DFT results

| compound | theory | interface separation energy [J/m2] | minimum atom–atom distance between film and substrate [Å] | potential step due to the interface dipole [eV] |
|---|---|---|---|---|
| P4̄m2 InGaAs₂(100) [zincblende (110)] on top of F4̄3m BeS(110) | r²SCAN+rVV10 | 0.27 | 2.42 | -0.49 |